Simulation summary

* Zn$_{6}$S$_{5}$Te (P3m1): PBEsol shear modulus (Hill average) 31.39 GPa, Young's modulus (Hill average) 82.13 GPa, elastic constant C11 116.0 GPa, elastic constant C12 52.31 GPa, elastic constant C13 41.60 GPa
* Sc$_{2}$AlInO$_{6}$ (P2$_{1}$/c): HSE06 theoretical band gap 5.98 eV
* TaMoCo$_{2}$ (Cmmm): r2SCAN density of states within about 0.2 eV of the Fermi level 0.879 states/eV per atom, mean Fermi velocity 4.233 10⁵ m/s, Drude plasma energy (mean over directions) 6.366 eV, resistivity times mean free path, ρλ (mean over directions) 6.261 10⁻¹⁶ Ω m²
* TiSnTaSe$_{6}$ (P3m1): rVV10 lowest optical phonon at the zone centre (negative if imaginary) 19.22 cm⁻¹